crystal & system & method & remark & result \\
\hline
bare silicon (001) surface with a 2×1 reconstruction & band of the wag of SiH2 bonded to Cl and Si (one mode per cell) at the reacting site after the step SiH3Cl(g) → SiH2Cl* + H* (at the two atoms of one dimer (bare Si and bare Si)), 2.4 nm² cell & PBEsol & not checked against measurements; the product may have lower forms; rough, from few k-points & infrared intensity (per cell, summed over both in-plane directions) 130 km/mol \\
amorphous SiO2 with 4.1 OH per nm² & band of the bend of OH bonded to Si (the higher in wavenumber of 2 such; one mode per cell) at the reacting site after the step O-SiHCl2* + H2O → O-SiHCl(OH)* + HCl (earlier: SiHCl3 binds at O-H and loses Cl as HCl), 1.5 nm² cell & r2SCAN+rVV10 & not checked against measurements; one small patch, and a learned potential made the glass; the product may have lower forms & infrared intensity (per cell, field normal to the surface) 50 km/mol \\
β-Si$_{3}$N$_{4}$(0001) with NH$_{2}$ and NH coverages of 6.0 and 6.0 nm⁻² & band of the Si-N stretch of NH2 bonded to Si (mixed with the motion of the slab's own bonds; 3 modes per cell) at the reacting site after the step N-H* + MoF6 → N-MoF5* + HF, 1.5 nm² cell & PBEsol & not checked against measurements; the product may have lower forms & infrared intensity (per cell, field normal to the surface) 24 km/mol \\
hydroxylated (-111) surface of monoclinic HfO$_{2}$ with 2.3 terminal OH/nm² and 2.3 bridging OH/nm² & band of the O-H stretch of hydrogen-bonded OH bonded to two Hf (one mode per cell) at the reacting site after the step O-H* + SiMe2(NMe2)2 → O-SiMe2(NMe2)* + HNMe2, 1.3 nm² cell & PBEsol & not checked against measurements; the product may have lower forms & infrared intensity (per cell, field normal to the surface) 29 km/mol \\
Ge(100)-(2×1) with coadsorbed OH and H (one pair per dimer, all OH along one edge of the dimer row) & band of the rock of CH3 bonded to N (mixed with the antisymmetric deformation of CH3 bonded to N; the highest in wavenumber of 3 such; 3 modes per cell) at the reacting site after the step O-H* + Hf(NMe2)4 → O-Hf(NMe2)3* + HNMe2, 1.3 nm² cell & rev-vdW-DF2 & not checked against measurements; the product may have lower forms & infrared intensity (per cell, field normal to the surface) 13 km/mol \\
hydroxylated α-Al$_{2}$O$_{3}$(0001) slab bearing 15.3 bridging OH per square nanometer of surface & band of the Al-O stretch of OH bonded to two Al (the lower in wavenumber of 2 such; 2 modes per cell) at the reacting site after the step O-H* + MoOCl4 → O-MoOCl3* + HCl, 1.4 nm² cell & PBEsol & not checked against measurements; the product may have lower forms; less sure, as it couples to atoms that were held; rough, from few k-points & infrared intensity (per cell, summed over both in-plane directions) 350 km/mol \\
(10-10) face of AlN whose topmost Al atoms each carry one NH$_{2}$ and whose topmost N atoms each carry one H & band of the twist of NH2 bonded to Al and Hf (mixed with the wag of NH2 bonded to Al and Hf; one mode per cell) at the reacting site after the step N-H* + Hf(NMe2)4 → N-Hf(NMe2)3* + HNMe2, 0.9 nm² cell & rev-vdW-DF2 & not checked against measurements; the product may have lower forms & infrared intensity (per cell, field normal to the surface) 18 km/mol \\
GaN(0001), with H on three in four of the top Ga atoms & band of the Ga-H stretch of GaH bonded to three N (9 modes per cell), 1.0 nm² cell & PBEsol & not checked against measurements; the slab has an unscreened polarization field & infrared intensity (per cell, field normal to the surface) 210 km/mol \\
clean (111) surface of copper & band of the antisymmetric C-H stretch of CH2 bonded to C and S (mixed with the antisymmetric C-H stretch of CH3 bonded to C; one mode per cell) at the reacting site after the step EtSH → SEt* + H* (EtSH dissociates at a bond to H), 0.9 nm² cell & PBEsol & not checked against measurements; the product may have lower forms & infrared intensity (per cell, field normal to the surface) 9.2 km/mol \\